DFT (r2SCAN) gives a free-standing [001] nanowire (d = 0.57 nm) of nickel monosilicide in Pnma, #62 (Ni6Si6 per period, 12 atoms in total) a fraction of bulk bonds broken in the ideal cut (bond cutoff 2.72 Å) of 41 % and a fraction of undercoordinated atoms in the ideal bulk-cut structure of 100 %.